Simulation summary

HSE06 run on Ga2 In1 N6 Sc3 [Pmmm], keeping the Sc3InAl2N6 lattice finished: calculated direct band gap = 1.962 eV
r²SCAN+rVV10 run on ilmenite-type CuVO3 [R-3] (remark: doubtful: it includes the strain energy of another functional's geometry) finished: heat of formation = -1.98 eV per atom